Simulation summary

crystal & space group & system & method & density of states within about 0.4 eV of the Fermi level [states/eV per atom] \\
\hline
Lu10CuAu & I4/mmm & +2.4% uniaxial strain along [001] & vdW-DF-C09 & 1.294 \\
CoTe2 & Pa-3 & - & PBEsol & 0.669 \\